DFT results

polar orthorhombic (Pca21) ZrO2 with La on 12.5% of the cation sites and compensating vacancies on 3.12% of the O sites, stress-free, one quasi-random Zr28La4O62 cell, single domain, axis 1 the long one and 3 along the polarization as counted from fluorite; DFT-LDA (remark: not checked against measurements; the polar phase is strongly distorted; functionals disagree widely); piezo coefficient d33: -2.1 pm/V; effective thin-film piezoelectric constant d33,f, clamped in plane, along c: -0.46 pm/V
wurtzite Al0.75Sc0.25N with Mg on 2.08% of the cation sites and O on 2.08% of the anion sites, stress-free, one quasi-random Al35Sc12MgN47O cell, single domain; r2SCAN+rVV10 (remark: this method missed its lab check); piezo coefficient d33: 15.9 pm/V; piezo coefficient d31: -5.9 pm/V; piezo coefficient d15: -2.7 pm/V; effective thin-film piezoelectric constant d33,f, clamped in plane, along c: 9.52 pm/V
Hf0.5Zr0.5O2:Zn (Pca2₁, 6.25% cation-site substitution, 3.12% of O sites vacant for charge balance), no applied stress, random alloy modelled by one Hf15Zr15Zn2O62 SQS, single-domain, axis convention: 1 the longest axis, 3 parallel to P on the fluorite-referenced branch; DFT-LDA (remark: not checked against measurements); piezo coefficient d33: -1.8 pm/V; piezo coefficient d31: 0.7 pm/V; piezo coefficient d32: -2.6 pm/V; piezo coefficient d15: 1.7 pm/V; piezo coefficient d24: 12.2 pm/V; effective thin-film piezoelectric constant d33,f, clamped in plane, along c: -2.53 pm/V
polar orthorhombic (Pca21) Hf0.5Zr0.5O2 with Y on 6.25% of the cation sites and Ta on 6.25% of the cation sites, stress-free, one quasi-random Hf14Zr14Y2Ta2O64 cell, single domain, axis 1 the long one and 3 along the polarization as counted from fluorite; GGA-PBEsol (remark: not checked against measurements); piezo coefficient d33: -2.4 pm/V; piezo coefficient d31: -2.7 pm/V; piezo coefficient d32: -2.2 pm/V; piezo coefficient d15: -2.8 pm/V; piezo coefficient d24: 8.9 pm/V; effective thin-film piezoelectric constant d33,f, clamped in plane, along c: -3.99 pm/V
wurtzite AlN with Ca on 25% of the cation sites and Zr on 25% of the cation sites, stress-free, one quasi-random Al24Ca12Zr12N48 cell, single domain; r2SCAN+rVV10 (remark: this method missed its lab check); piezo coefficient d33: 39.7 pm/V; piezo coefficient d31: -13.2 pm/V; piezo coefficient d15: -3.9 pm/V; effective thin-film piezoelectric constant d33,f, clamped in plane, along c: 20.49 pm/V
B-doped wurtzite Al0.67Sc0.33N with B on 8.33% of cation sites, fully relaxed, single Al28Sc16B4N48 SQS, single domain; r2SCAN+rVV10 (remark: this method missed its lab check); piezo coefficient d33: 20.3 pm/V; piezo coefficient d31: -7.3 pm/V; piezo coefficient d15: -2.6 pm/V; effective thin-film piezoelectric constant d33,f, clamped in plane, along c: 10.96 pm/V
polar orthorhombic (Pca21) ZrO2 with Bi on 18.8% of the cation sites and compensating vacancies on 4.69% of the O sites, stress-free, one quasi-random Zr26Bi6O61 cell, single domain, axis 1 the long one and 3 along the polarization as counted from fluorite; r2SCAN+rVV10 (remark: not checked against measurements; a more distorted form of the stress-free polar phase is lower; uncertain, as one strain is very soft); piezo coefficient d33: 0.1 pm/V; piezo coefficient d31: -4.3 pm/V; piezo coefficient d32: -11.3 pm/V; piezo coefficient d15: -15.6 pm/V; piezo coefficient d24: 5.9 pm/V
wurtzite AlN with Sc on 16.7% of the cation sites, with the dopants filling whole columns along c, stress-free, Al40Sc8N48 cell, single domain; GGA-PBEsol; piezo coefficient d33: 11.6 pm/V; piezo coefficient d31: -4.4 pm/V; piezo coefficient d15: -3.0 pm/V; effective thin-film piezoelectric constant d33,f, clamped in plane, along c: 7.66 pm/V
wurtzite ZnO co-doped with Li (8.33% of cation sites) and Ga (8.33% of cation sites), fully relaxed, single Zn40Li4Ga4O48 SQS, single domain; r²SCAN (remark: the same calculation in r2SCAN+rVV10 missed its lab check); piezo coefficient d33: 12.5 pm/V; piezo coefficient d31: -6.0 pm/V; piezo coefficient d15: -12.3 pm/V; effective thin-film piezoelectric constant d33,f, clamped in plane, along c: 6.45 pm/V
wurtzite AlN co-doped with Ca (33.3% of cation sites) and Ta (16.7% of cation sites), fully relaxed, single Al24Ca16Ta8N48 SQS, single domain; HSE (remark: the same calculation in r2SCAN+rVV10 missed its lab check; uncertain, as one strain is very soft; functionals disagree widely); piezo coefficient d33: 30.1 pm/V
polar orthorhombic (Pca21) ZrO2 with Se on 6.25% of the anion sites, no applied stress, Zr32O60Se4 model cell, single-domain crystal, axis convention: 1 the longest axis, 3 parallel to P on the fluorite-referenced branch; r²SCAN (remark: not checked against measurements); piezo coefficient d33: -5.9 pm/V; piezo coefficient d31: -3.4 pm/V; piezo coefficient d32: -1.2 pm/V; piezo coefficient d15: -2.5 pm/V; piezo coefficient d24: 6.5 pm/V; effective thin-film piezoelectric constant d33,f, clamped in plane, along c: -7.49 pm/V
wurtzite AlN co-doped with B (4.17% of cation sites) and Gd (4.17% of cation sites), fully relaxed, single Al44B2Gd2N48 SQS, single domain; r2SCAN+rVV10 (remark: this method missed its lab check); piezo coefficient d33: 5.5 pm/V; piezo coefficient d31: -2.3 pm/V; piezo coefficient d15: -2.9 pm/V; effective thin-film piezoelectric constant d33,f, clamped in plane, along c: 4.09 pm/V